Simulation summary

| Crystal | Case | Method | Remark | Result |
|---|---|---|---|---|
| a free-standing (112) film of 6 cation layers cut from tetragonal (P42/nmc) ZrO2 | indexed on a 3.6 × 3.6 × 5.2 Å cell, bare, held to its symmetry | r2SCAN+rVV10 | not checked against measurements; keeps its phase only while its symmetry is held | d_1,2 (cation layers numbered from the surface, mean of both surfaces) 1.382 angstrom; d_2,3 (cation layers numbered from the surface, mean of both surfaces) 2.094 angstrom; d_3,4 (cation layers numbered from the surface, mean of both surfaces) 1.597 angstrom |
| antipolar Pbca HfO2 (100) slab in vacuum (6 cation layers) | hkl for a 10.0 × 5.2 × 5.0 Å cell, adsorbate-free, in-plane cell optimized, areas quoted as cleaved | r2SCAN+rVV10 | not checked against measurements | d_1,2 (cation layers numbered from the surface, mean of both surfaces) 2.241 angstrom; d_2,3 (cation layers numbered from the surface, mean of both surfaces) 2.689 angstrom; d_3,4 (cation layers numbered from the surface, mean of both surfaces) 2.290 angstrom |
| free-standing Hf0.5Zr0.5O2 slab (parent phase: monoclinic P21/c, orientation: (001), cation layers: 8) | ordering: alternating Hf/Zr planes, in-plane lattice: relaxed, areas: as cut, adsorbates: none | r2SCAN+rVV10 | not checked against measurements | cation layer 1–2 spacing (numbering from the higher-E_vac side) 2.626 angstrom; cation layer 2–3 spacing (numbering from the higher-E_vac side) 2.691 angstrom; cation layer 3–4 spacing (numbering from the higher-E_vac side) 2.630 angstrom; cation layer 4–5 spacing (numbering from the higher-E_vac side) 2.676 angstrom; cation layer 5–6 spacing (numbering from the higher-E_vac side) 2.631 angstrom; cation layer 6–7 spacing (numbering from the higher-E_vac side) 2.693 angstrom |
| unsupported 8-cation-layer slab model of the (110) surface of cubic fluorite CeO2 (Fm-3m) | 42 Å² surface cell, 4 H2O added to each of the top and bottom faces | r2SCAN+rVV10 | not checked against measurements | d_1,2 (cation layers numbered from the surface, mean of both surfaces) 1.963 angstrom; d_2,3 (cation layers numbered from the surface, mean of both surfaces) 1.896 angstrom; d_3,4 (cation layers numbered from the surface, mean of both surfaces) 1.938 angstrom; d_4,5 (cation layers numbered from the surface, mean of both surfaces) 1.906 angstrom |
| a free-standing (0001) film of 12 cation layers cut from α (corundum, R-3c) Al2O3 | indexed on a 4.8 × 4.8 × 13.0 Å cell, bare | r2SCAN+rVV10 | not checked against measurements | d_1,2 (cation layers numbered from the surface, mean of both surfaces) 1.718 angstrom; d_2,3 (cation layers numbered from the surface, mean of both surfaces) 2.230 angstrom; d_3,4 (cation layers numbered from the surface, mean of both surfaces) 2.175 angstrom; d_4,5 (cation layers numbered from the surface, mean of both surfaces) 2.157 angstrom; d_5,6 (cation layers numbered from the surface, mean of both surfaces) 2.162 angstrom; d_6,7 (cation layers numbered from the surface, mean of both surfaces) 2.162 angstrom |
| isolated slab of 10 cation layers cut parallel to the (010) plane of β-Ga2O3 (space group C2/m) | 2 adsorbed NH3 per face per 69 Å² surface unit cell, indices based on a 12.2 × 3.0 × 5.8 Å unit cell | r2SCAN+rVV10 | not checked against measurements | d_1,2 (cation layers numbered from the surface, mean of both surfaces) 1.329 angstrom; d_2,3 (cation layers numbered from the surface, mean of both surfaces) 1.644 angstrom; d_3,4 (cation layers numbered from the surface, mean of both surfaces) 1.473 angstrom; d_4,5 (cation layers numbered from the surface, mean of both surfaces) 1.554 angstrom; d_5,6 (cation layers numbered from the surface, mean of both surfaces) 1.495 angstrom |
| wurtzite GaN (11-20) slab model (space group P63mc, 10 cation layers, no substrate) | 29 Å² surface cell, 1 HCl added to each of the top and bottom faces | r2SCAN+rVV10 | not checked against measurements | d_1,2 (cation layers numbered from the surface, mean of both surfaces) 1.493 angstrom; d_2,3 (cation layers numbered from the surface, mean of both surfaces) 1.610 angstrom; d_3,4 (cation layers numbered from the surface, mean of both surfaces) 1.587 angstrom; d_4,5 (cation layers numbered from the surface, mean of both surfaces) 1.591 angstrom; d_5,6 (cation layers numbered from the surface, mean of both surfaces) 1.592 angstrom |
| free-standing SnO2 in the rutile structure (P42/mnm, (110) slab, thickness = 4 cation layers) | 2×1 lateral supercell (A = 43 Å²), top and bottom surfaces each carrying 2 HCl | r2SCAN+rVV10 | not checked against measurements | d_1,2 (cation layers numbered from the surface, mean of both surfaces) 3.353 angstrom; d_2,3 (cation layers numbered from the surface, mean of both surfaces) 3.358 angstrom |
| suspended 4-cation-layer-thick TiO2 membrane cut parallel to the (101) plane of anatase (I41/amd) | 2×1 supercell, 2 × (O adsorbed as peroxide) per 39 Å² cell on each surface | r2SCAN+rVV10 | not checked against measurements | d_1,2 (cation layers numbered from the surface, mean of both surfaces) 3.501 angstrom; d_2,3 (cation layers numbered from the surface, mean of both surfaces) 3.495 angstrom |
| free-standing GeO2 in the rutile structure (P42/mnm, (110) slab, thickness = 4 cation layers) | (2×1) cell, NH-for-O substitution at a coverage of 2 per 36 Å² on each side | r2SCAN+rVV10 | not checked against measurements | d_1,2 (cation layers numbered from the surface, mean of both surfaces) 3.115 angstrom; d_2,3 (cation layers numbered from the surface, mean of both surfaces) 3.129 angstrom |
| a free-standing (0001) film of 2 cation layers cut from wurtzite (P63mc) AlN | bare, faces named by its polarization as cut | r2SCAN+rVV10 | not checked against measurements; the film left that phase as it relaxed, and what it became depends on the search | cation-plane spacing d(1–2), numbered inwards from the face at the positive end of the polarisation 2.041 angstrom |